CaCuSbAs (space group P4/nmm) | r²SCAN+rVV10 | frequency of the softest optical mode at the Brillouin-zone center -37 1/cm | ω_max(Γ) without LO-TO splitting 206 1/cm
Cd₂GeSe₄ (space group I4̄) | r²SCAN+rVV10 | frequency of the softest optical mode at the Brillouin-zone center 53 1/cm | frequency of the highest optical mode at the Γ point (LO–TO splitting included) 297 1/cm
LiAs₄O₆Br (space group C2/m) | r²SCAN+rVV10 | frequency of the softest optical mode at the Brillouin-zone center -161 1/cm | frequency of the highest optical mode at the Γ point (LO–TO splitting included) 802 1/cm
LiNbI₂Cl₆ (space group P2/m) | r²SCAN+rVV10 | frequency of the softest optical mode at the Brillouin-zone center 22 1/cm | frequency of the highest optical mode at the Γ point (LO–TO splitting included) 400 1/cm